Computed values

compound & space group & system & functional & remark & result \\
\hline
amorphous In-Ga-Zn oxide (In:Ga:Zn = 1:4:1) & - & Ga atom (bonded to 4 O; to 5 O without the defect; 3.53 Å from the defect) at an O vacancy holding two H (charge 0; as two H on metals; the missing O was bonded to 2 Ga and 1 Zn; nearest metals Ga at 1.8 Å, Ga at 2.4 Å, Zn at 2.6 Å, Ga at 3.0 Å and Ga at 3.6 Å) & HSE06 on r²SCAN geometries & such values missed their lab check; a learned potential made the glass; includes a lasting rearrangement of the glass & gallium-71 quadrupolar coupling C_Q -27.4 MHz \\
amorphous oxide with a metal composition of In:Ga:Zn = 3:1:1 & - & O atom (bonded to 2 In and 1 Ga; 3.98 Å from the defect) at interstitial H (charge -1; as a hydroxyl; nearest metals Ga at 2.6 Å, Ga at 2.7 Å, In at 2.7 Å, In at 2.8 Å and In at 3.2 Å) & r²SCAN & such values missed their lab check; a learned potential made the glass; metals trap two of the electrons, and in HSE06 such forms are almost never as stable as charge +1 & nuclear quadrupole coupling constant C_Q of ¹⁷O 5.88 MHz; quadrupolar asymmetry 0.47 \\
monoclinic Al$_{7}$ScN$_{8}$ & No. 8 & Ir substitutional on Al (Ir$_\text{Al}$), alloy with ordered site occupancy, 2a crystallographic site with 4 adjacent nitrogen atoms, 1.91 Å away on average & DD-RSH-CAM & spin-orbit coupling matters here, and is left out; less sure for a partly filled d or f shell & ε(-/2-) − E$_{v}$ 4.55 eV; E$_{c}$ − ε(-/2-) 1.45 eV; ε(2-/3-) − E$_{v}$ 5.39 eV; E$_{c}$ − ε(2-/3-) 0.62 eV \\
SiH$_{3}$SiH* dissociation into SiH$_{3}$* and SiH* on the Si/Ti-terminated Ti$_{5}$Si$_{3}$(0001) surface & - & - & RPBE//rev-vdW-DF2 & the program warned about an electronic state; an earlier saddle may be higher & activation energy from the adsorbed reactant 0.44 eV \\
amorphous oxide of In and Zn in the atomic ratio 2:1 & - & O atom (bonded to 3 In; 3.31 Å from the defect) at interstitial H (charge +1; as a hydroxyl; nearest metals In at 2.6 Å, In at 2.7 Å, In at 2.7 Å, Zn at 2.8 Å and In at 2.9 Å) & r²SCAN & not checked against measurements; a learned potential made the glass; includes a lasting rearrangement of the glass; without the cell's charged background, about 0.2 eV higher per unit of positive charge; with the core hole its sign may differ & initial-state O 1s core-level binding energy shift relative to the O average in the defect-free film 0.03 eV; initial-state oxygen 1s core-electron binding energy minus that of the same atom without the defect -0.01 eV \\
TaCl5 adsorbed on Si-terminated TaSi2(10-12) precovered with 17.7 Ta per nm² & - & 1.53 nm² cell & optB88-vdW//rev-vdW-DF2 & the same calculation in rev-vdW-DF2 missed its lab check on clean surfaces; the surface itself rearranges; an adsorbed state may be short-lived; it may split as it lands; the layer has a lower arrangement that the search missed & adsorption energy (negative values indicate binding) -6.21 eV; weakening of adsorption relative to the clean surface (positive if weaker) -4.55 eV \\
alpha-aluminum(III) oxide & - & pair made of a Zr substitutional on Al and a Zr substitutional on Al (Zr$_\text{Al}$–Zr$_\text{Al}$), in the q = -2 charge state & r²SCAN & such values missed their lab check, which had only other elements & mean initial-state Al 2p binding energy shift of 2 atoms at 2.9 Å from the defect centre, relative to the pristine crystal -0.96 eV; ΔE$_{B}$(Al 2p) w.r.t. perfect bulk (initial-state approx., 1 atom, 3.2 Å from defect center) -1.12 eV; mean initial-state Al 2p binding energy shift of 2 atoms at 3.7 Å from the defect centre, relative to the pristine crystal -0.64 eV \\
oxygen vacancy with an added hydrogen atom near the interface of orthorhombic Hf$_{0.5}$Zr$_{0.5}$O$_{2}$(100) deposited on amorphous SiO$_{2}$ & - & d$_{int}$ = 1.9 Å (in a-SiO$_{2}$, from interface #1) & HSE & one site in one model; shallow levels aren't counted; the passivant doesn't stay bonded at the defect; a nearby site is lower; a lower state of another sort isn't counted & favored charge state at E$_{F}$ = E$_{V}$ of orthorhombic Hf$_{0.5}$Zr$_{0.5}$O$_{2}$ 3 e; most stable charge state for E$_{F}$ at the conduction band minimum of orthorhombic Hf$_{0.5}$Zr$_{0.5}$O$_{2}$ -1 e \\
rearranged bare (0001) surface of β-Si$_{3}$N$_{4}$ after bromine replaces 2.0 nitrogen atoms per square nanometer in a ratio of 3 Br to one N & - & reaction N(surface) + 3/2 Br2(g) → 3 Br(surface) + 1/2 N2(g), periodic surface cell, 1.50 nm² in area & rev-vdW-DF2//r²SCAN+rVV10 & not checked against measurements; a rebuilt layer, which a real surface needn't reach; its edge-sharing tetrahedra may be unusually reactive & mean differential reaction energy over the range from zero to this coverage -7.33 eV \\
a free-standing (101) film of 8 cation layers cut from polar orthorhombic (Pca21) ZrO2 & - & polar axis c, 1×2 cell, with 3 × (F⁻ added on the positive face and O replaced by F on the negative face) per 74 Å² cell & one-shot HSE06 on r²SCAN+rVV10 orbitals and geometries & not checked against measurements; the k-mesh can miss a band edge & ionisation energy I of the surface with negative bound charge 7.90 eV; E$_{ea}$ (positively polarised face) 3.05 eV; P− surface electron affinity 2.91 eV \\
product complex for the gas-phase ligand-exchange reaction RuO(CH$_{3}$)$_{2}$F$_{2}$ + Al(CH$_{3}$)$_{3}$ → RuO(CH$_{3}$)$_{3}$F + Al(CH$_{3}$)$_{2}$F & - & calculated as a singlet & ωB97X-D3(BJ) & - & Al-F internuclear distance for the bond formed in going from reactants to products 1.76 Å; Mayer bond order of the new Al–F bond made by the reaction 0.71 \\
diamond (carbon) & - & pair made of substitutional Sn and substitutional Be (Sn$_\text{C}$–Be$_\text{C}$), charge 0, atom: C with 3 C at 1.52 to 1.56 Å, 1 Be at 1.66 Å and 1 Sn at 2.30 Å, 1.7 Å from the defect & r²SCAN ΔSCF & such values missed their lab check; one k-point can split like atoms by about 0.3 eV & ΔE$_{B}$(C 1s) relative to the perfect crystal -1.21 eV; initial-state contribution to the C 1s core-level shift relative to the perfect crystal -1.03 eV; screening contribution to the C 1s binding-energy shift with respect to the pristine crystal -0.18 eV \\
α-cristobalite SiO$_{2}$(101) surface with 4.9 single silanol groups/nm² & - & reaction B-O-H* + Sn(NMe2)4 → B-O-Sn(NMe2)3* + HNMe2 (next cycle's ligand exchange; following O-H* + BCl3 → O-BCl2* + HCl and then O-BCl2* + H2O → O-BCl(OH)* + HCl and then O-BCl(OH)* + H2O → O-B(OH)2* + HCl; the grafted B is bonded to one O of the surface), simulation box cross-sectional area: 1.63 nm2 & rev-vdW-DF2//r²SCAN+rVV10 & not checked against measurements & reactant E$_{ad}$ (negative for exothermic adsorption) -1.46 eV; reaction energy after byproduct desorption, relative to the separated reactants -0.71 eV; ΔE$_{rxn}$ (separated reactants → separated products, best site found) -1.10 eV; relative energy of the adsorbed product state before desorption (separated reactants = 0) -2.15 eV; E$_{des}$ of the gas-phase product 1.44 eV \\
elemental silicon (Si) & - & pair made of a H interstitial defect and substitutional Zn (H$_\text{i}$–Zn$_\text{Si}$), energetically preferred configuration in each charge state & r²SCAN & - & defect relaxation volume for q = 0 9.9 Å3; lowest (most negative or least positive) strain derivative of the formation energy among defect orientations, (001) biaxial tension, q = 0 -84 meV/%; max. slope of formation energy vs. (001) biaxial tensile strain across orientational variants of the defect, charge 0 -71 meV/%; rate of change of the formation energy with uniaxial-stress tensile strain along [110], q = 0, lowest value over orientations -67 meV/%; dE_f/dε for uniaxial stress ∥ [110] (ε > 0 in tension, q = 0, max. over orientations) 1 meV/% \\
amorphous oxide with a metal composition of In:Ga:Zn = 2:1:1 & - & O atom (bonded to 3 In and 1 Zn at 2.00 to 2.28 Å), sample 8, generated by quenching, no defect introduced & LAK on r²SCAN geometries & such values missed their lab check; a learned potential made the glass & nuclear quadrupole coupling constant C_Q of ¹⁷O 2.61 MHz \\
non-polar orthorhombic (Pbcn) HfO2 with N on 3.12% of the anion sites and compensating vacancies on 1.56% of the O sites & - & Hf$_{32}$O$_{61}$N$_{2}$ supercell in its lowest-energy orientation, clamped to the -2% biaxially strained (001) plane of the polar phase & HSE06 on r²SCAN+rVV10 geometries & not checked against measurements & E$_{HOMO}$ − E$_{HOMO}$(polar Pca2_1 film), anion-aligned 0.12 eV; conduction-band offset relative to the polar Pca21 film (anion-aligned) -0.20 eV \\
a single Al adatom on monolayer MoTe2 & - & unreacted with the surface & r²SCAN+rVV10 & this method missed its lab check & energy gain on adsorption of an isolated atom, E(slab) + E(free atom) − E(adatom/slab) 1.44 eV \\
amorphous oxide with a metal composition of In:Ga:Zn = 3:1:2 & - & H atom (of a hydroxyl; nearest O at 1.041 and 1.46 Å; its O has Ga at 1.92 Å (which has 4 O), In at 2.24 Å (5 O), In at 2.27 Å (6 O)) at interstitial H (charge -1; as a hydroxyl; nearest metals Ga at 2.3 Å, Zn at 2.5 Å, In at 2.6 Å, In at 2.8 Å and Zn at 2.8 Å) & r²SCAN & such values missed their lab check, which had only other elements; a learned potential made the glass; it may ionize in a larger cell; metals trap two of the electrons, and in HSE06 such forms are almost never as stable as charge +1 & ²H QCC (C_Q) 0.117 MHz; quadrupolar asymmetry 0.09 \\
cubic nickel disilicide (NiSi$_{2}$) & No. 225 & Zn substitutional on Ni (Zn$_\text{Ni}$), rich limits from the elemental reference phases or the onset of spontaneous vacancy formation, neglecting secondary compound phases & RPBE on r²SCAN geometries & not checked against measurements & solution energy of Zn under Ni-rich conditions, relative to bulk Zn 2.92 eV; solution energy of Zn under Si-rich conditions, relative to bulk Zn 1.98 eV \\
amorphous oxide of Ga and Zn in the atomic ratio 1:5 & - & O atom (bonded to 4 Zn; 3.01 Å from the defect) at an O vacancy holding one H (charge +1; as H on metal; the missing O was bonded to 4 Zn; nearest metals Zn at 1.8 Å, Zn at 1.9 Å, Zn at 2.6 Å, Zn at 2.7 Å and Zn at 3.1 Å) & r²SCAN & not checked against measurements; a learned potential made the glass; without the cell's charged background, about 0.2 eV higher per unit of positive charge; with the core hole its sign may differ & initial-state O 1s core-level binding energy shift relative to the O average in the defect-free film 0.13 eV; initial-state oxygen 1s core-electron binding energy minus that of the same atom without the defect 0.10 eV \\
substitutional zinc (Zn_Al) near the interface in an amorphous Al$_{2}$O$_{3}$-on-In$_{3}$GaZn$_{2}$O$_{8}$ stack, both layers amorphous & - & distance to interface 1 = 0.3 Å, in a-In$_{3}$GaZn$_{2}$O$_{8}$, O coordination number 5 & HISS & one site in one model; involves a charge at which the stack's own anions bond to each other; not converged with the cell's size; the same calculation in HSE06 missed its lab check & Fermi level above the amorphous In$_{3}$GaZn$_{2}$O$_{8}$ VBM at which charge states +1 and -1 have equal formation energy 1.52 eV \\
elementary step HCOOH* → COOH* + H* on PF$_{3}$-covered Rh(111) with 3.0 preadsorbed PF$_{3}$ per nm² & - & slab area 1.01 × 10⁻¹⁴ cm² per cell & harmonic transition-state theory on rev-vdW-DF2 & this method missed its lab check on clean surfaces' barriers & log10 of the forward rate constant in s⁻¹ at 200 °C 8.5; log10 of the forward rate constant in s⁻¹ at 300 °C 9.2; log10 of the forward rate constant in s⁻¹ at 400 °C 9.7; log10 of the backward rate constant in site⁻¹ s⁻¹ at 300 °C and unit coverages 3.8 \\
4H-carborundum & No. 186 & pair made of a Ti substitutional on Si and a P substitutional on C (Ti$_\text{Si}$–P$_\text{C}$), 4H polytype, charge 0, spin 1/2, on the quasi-cubic site of C and the quasi-cubic site of Si, about Cs symmetry, nucleus: C with 4 Si at 1.87 to 1.89 Å, 4.04 Å from the atom with the most spin, mean of 2 alike & HSE & not fully relaxed & isotropic ¹³C hyperfine coupling constant 14.8 MHz; axial component b of the carbon-13 hyperfine tensor (A∥ = a + 2b) 0.97 MHz; net spin within the atom's Voronoi cell 0.010 electrons; N$_{s}$↑ − N$_{s}$↓ in the atom's PAW sphere 0.002 electrons; p-orbital spin population in the atom's PAW sphere 0.004 electrons \\
amorphous oxide of Ga and Zn in the atomic ratio 1:1 & - & O atom (bonded to 3 Ga and 1 Zn; 3.43 Å from the defect) at interstitial H (charge +1; as a hydroxyl; nearest metals Ga at 2.4 Å, Ga at 2.4 Å, Zn at 2.5 Å, Zn at 2.6 Å and Zn at 2.9 Å) & HSE06 on r²SCAN geometries & such values missed their lab check; a learned potential made the glass; the sign means little, as η is near 1 & nuclear quadrupole coupling constant C_Q of ¹⁷O 3.24 MHz \\
AlSb (space group F-43m) doped with 2.7×10²⁰ cm⁻³ Cd occupying 1.56% of the Al sublattice & - & non-SOC calculation, ordered array of charge-neutral dopants, undoped r2SCAN+rVV10 cell parameters & r²SCAN & not checked against measurements & VBM energy of the doped crystal relative to the pristine VBM, after alignment at the host cores 0.076 eV; Bloch character retained by the valence band edge 88 %; Cd character at the top of the valence band 2.1 %; ΔE$_{C}$ on doping (host-core aligned) 0.023 eV; CBM spectral weight 99 %; proportion of the CBM wavefunction residing on Cd 0.4 % \\
zincblende zinc monosulfide & - & Ta interstitial defect (Ta$_\text{i}$) & r²SCAN with HSE06 band edges & a lower state may be missing; a further charge may be stable & lowest thermodynamically stable charge state -1 e \\
a Ga vacancy near the interface of SiO2 on the polar faces of Al0.25Ga0.75N & - & 3.9 Å into the Al0.25Ga0.75N from interface 2, the N face, (000-1), of Al0.25Ga0.75N against SiO2, at a site bonded to 4 N & HISS & one site in one model; a broken-symmetry spin state; the same calculation in HSE06 missed its lab check & effective correlation energy U (negative for negative-U behavior), charge state 0 0.36 eV \\
an O vacancy holding one H in amorphous Ga-Zn oxide (Ga:Zn = 2:1) & - & mean over 7 sites with 3 Ga around the site & HSE & a learned potential made the glass; not checked against measurements & smallest single-jump barrier for metal-bonded H to form a hydroxyl group, charge state +1 1.47 eV; minimum single-hop migration barrier of H among metal sites, q = +1 1.95 eV \\
trigonal tungsten hemicarbide (W$_{2}$C) & No. 162 & Pd diffusion by exchange with a vacancy, substitutional on the W site, paired with a W vacancy, chemical potentials limited by the elemental phases or spontaneous vacancy formation, competing compounds neglected & RPBE on r²SCAN geometries & the same calculation in r2SCAN missed its lab check; diffusion in real samples may be far faster & W-rich activation energy for diffusion via equilibrium vacancies 4.11 eV; C-rich activation energy for diffusion via equilibrium vacancies 4.06 eV \\
orthorhombic molybdenum mononitride (MoN) & No. 62 & Zr diffusion by exchange with a vacancy, Mo-site substitution plus Mo vacancy, b < c < a cell convention & RPBE on r²SCAN geometries & the same calculation in r2SCAN missed its lab check; the perfect host can distort, which makes this less sure; a structure wasn't relaxed in its final electronic state & activation energy for diffusion with a frozen-in vacancy concentration 2.57 eV \\
bare, unpassivated (110) In$_{0.5}$Ga$_{0.5}$As & - & surface Ga atom (bonded to 3 As, and to O of the adsorbate; 0.6 Å below the adsorbate-free surface's top heavy atom) beside intact adsorbed iPrOH, 0.69 nm⁻² coverage & r²SCAN on r²SCAN+rVV10 geometries & the alloy is an ordered stand-in & ground-state Bader charge of Ga 0.86 e; Bader charge of Ga with the core hole (hole charge included) 0.82 e \\
H-terminated Ge(100)-(2×1) with one H per dimer atom & - & reaction Ge-H* + SiH3(NiPr2) → Ge-NiPr2* + SiH4 (ligand's swap with surface hydrogen), slab model with a 1.28 nm² lateral cell & r²SCAN+rVV10 & - & R(Ge-N) in the transition-state geometry, new bond 2.09 Å; R(Si-H) in the transition-state geometry, new bond 1.63 Å; TS bond length of the Ge–H bond that is cleaved 2.23 Å; TS bond length of the Si–N bond that is cleaved 1.96 Å; lower bound on the imaginary mode frequency at the first-order saddle point 146 cm-1 \\